CHOH adsorbed on Ir(111) precovered with 1.9 (EtCp) per nm², 1.61 nm² cell
functional: optB88-vdW//rev-vdW-DF2
remark: the same calculation in rev-vdW-DF2 missed its lab check on clean surfaces; the clean surface's cell may differ in width
adsorption energy difference from the bare surface (positive if weaker): 0.16 eV

Ru(C2H5)Cp(CO)2 adsorbed on Ru(10-15) precovered with 8.9 CO per nm², supercell area of 1.69 nm²
functional: optB88-vdW//rev-vdW-DF2
remark: the same calculation in rev-vdW-DF2 missed its lab check on clean surfaces; it binds differently on the clean surface
adsorption energy difference from the bare surface (positive if weaker): 1.26 eV

CH3CH(CH3)OH on Cp-precovered Rh(111) (1.9 Cp/nm²), supercell area of 1.57 nm²
functional: rev-vdW-DF2
remark: this method missed its lab check on clean surfaces; the clean surface's cell may differ in width
adsorption energy difference from the bare surface (positive if weaker): 0.14 eV

CH2OH on Mo(321) with 1.2 preadsorbed C6H6 per nm², supercell area of 1.67 nm²
functional: RPBE//rev-vdW-DF2
remark: the same calculation in rev-vdW-DF2 missed its lab check on clean surfaces; the clean surface's cell may differ in width
adsorption energy difference from the bare surface (positive if weaker): 0.13 eV

SiH3CH3 adsorbed on Co/Si-terminated CoSi(100) precovered with 3.4 CH2CHCH2 per nm², 1.17 nm² cell
functional: RPBE//rev-vdW-DF2
remark: the same calculation in rev-vdW-DF2 missed its lab check on clean surfaces; the layer rearranges into a higher form than its reference, and a lower one may exist; it may split as it lands
adsorption energy difference from the bare surface (positive if weaker): 1.08 eV

MoCl5 adsorbed on Si-terminated Mo3Si(110) precovered with 3.0 N(CH3)2 per nm², 1.35 nm² cell
functional: optB88-vdW//rev-vdW-DF2
remark: the same calculation in rev-vdW-DF2 missed its lab check on clean surfaces; the layer rearranges into a higher form than its reference, and a lower one may exist; it may split as it lands
adsorption energy difference from the bare surface (positive if weaker): 0.46 eV